First-principles data

| Compound | Symmetry | Case | Functional | Remark | Result |
|---|---|---|---|---|---|
| ZrCuSi$_2$ | P4/nmm, no. 129 | substitutional Ga on the Si site (8-fold site), site fraction 1/16 | r²SCAN | - | density of electronic states g(E) within roughly 0.4 eV on either side of the Fermi level 0.394 states/eV per atom |
| IrPtSi$_2$ | Pmn2$_1$, no. 31 | - | PBE | doubtful: the average over energy may be far from the value at the Fermi level itself, and can even change the other way | density of electronic states g(E) within roughly 0.4 eV on either side of the Fermi level 0.154 states/eV per atom |
| BaSrZrRuO6 | Pmmm | - | LDA | - | density of electronic states g(E) within roughly 0.4 eV on either side of the Fermi level 0.424 states/eV per atom; DOS spin polarization near E$_F$ -1.94 %; largest atomic spin magnetic moment 0.262 Bohr magnetons |
| ZrNb$_2$ | Fd$\bar{3}$m, no. 227 | substitutional Hf on the Zr site, 25% Hf doping | LDA | - | density of electronic states g(E) within roughly 0.4 eV on either side of the Fermi level 1.522 states/eV per atom |
| Si3CGe2 | Imm2 | under +1.6% of biaxial strain in the (001) plane (on the ordered crystal's own axes) | r²SCAN | - | density of electronic states g(E) within roughly 0.4 eV on either side of the Fermi level 0.062 states/eV per atom |
| SrEuGe$_4$ | I$\bar{4}$m2, no. 119 | - | PBEsol | - | density of electronic states g(E) within roughly 0.4 eV on either side of the Fermi level 1.182 states/eV per atom; DOS spin polarization near E$_F$ 73.35 %; largest atomic spin magnetic moment 6.522 Bohr magnetons |
| fluorite-type Al$_2$Cu | Fm$\bar{3}$m, no. 225 | - | LDA | - | density of electronic states g(E) within roughly 0.4 eV on either side of the Fermi level 0.275 states/eV per atom |
| NbSSe | P3m1, no. 156 | substitutional In on the Nb site (site 1 of 4), 8.33% In doping | GFN1-xTB (tight binding) | doubtful: it relaxed to a cell whose proportions differ from the given one's by over 8% | density of electronic states g(E) within roughly 0.4 eV on either side of the Fermi level 0.966 states/eV per atom |
| InGa$_2$Bi$_3$ | P3m1, no. 156 | - | PBEsol | - | density of electronic states g(E) within roughly 0.4 eV on either side of the Fermi level 0.135 states/eV per atom; G$_{VRH}$ 17.60 GPa; E$_{VRH}$ 46.04 GPa; C$_{11}$ 65.55 GPa; C$_{12}$ 28.54 GPa; C$_{13}$ 24.89 GPa |
| TaMoSe$_4$ | P$\bar{6}$m2, no. 187 | substitutional S on the Se site (next to 3 Mo), site fraction 1/16 | PBEsol | - | density of electronic states g(E) within roughly 0.4 eV on either side of the Fermi level 0.365 states/eV per atom |
| CuTe | - | Cl substituting for Te in a sheet, 12.5% Cl | PBE | - | density of electronic states g(E) within roughly 0.4 eV on either side of the Fermi level 0.341 states/eV per atom |
| Hf$_2$Zr$_2$CN$_3$ | R3m, no. 160 | substitutional O on the N site (next to 6 Zr), site fraction 1/12 | r²SCAN | - | density of electronic states g(E) within roughly 0.4 eV on either side of the Fermi level 0.258 states/eV per atom |
| Nb$_2$AsP | Imm2, no. 44 | substitutional Ge on the As site, 20% Ge doping | AM05 | doubtful | density of electronic states g(E) within roughly 0.4 eV on either side of the Fermi level 0.348 states/eV per atom |
| SnGe5Si2 | P3m1 | neutral Ge vacancy (site 4 of 5), 32-atom cell | LAK | - | density of electronic states g(E) within roughly 0.4 eV on either side of the Fermi level 0.184 states/eV per atom |
| NbVN$_2$ | P$\bar{6}$, no. 174 | - | r2SCAN+D3(BJ)-ATM | - | density of electronic states g(E) within roughly 0.4 eV on either side of the Fermi level 0.139 states/eV per atom |
| BaSrBi$_5$Sb | P4/mmm, no. 123 | - | r²SCAN | doubtful | density of electronic states g(E) within roughly 0.4 eV on either side of the Fermi level 0.535 states/eV per atom |